Formula; Space group; Case; Method; Remark; Result
CrIr₃; #221; (111) slab, t_film = 6.5 Å; HSE06 hybrid DFT; doubtful; electron spin polarization in an energy window around EF 33.57 %
CoSiZr; #62; point defect Hf_Zr, site fraction 1/8; r2SCAN meta-GGA; -; DOS near EF (about ±0.4 eV) 0.651 states/eV per atom
Co₅Zr; #216; point defect V_Co[0] (16-fold site), cobalt-rich, 24 atoms/cell; GAM; -; formation enthalpy 3.21 eV
Cs₂H₆InNa; #225; -; DFT (PBEsol); -; "calculated widest gap in the density of states around EF 1.141 eV; calculated HOMO-LUMO gap 1.141 eV"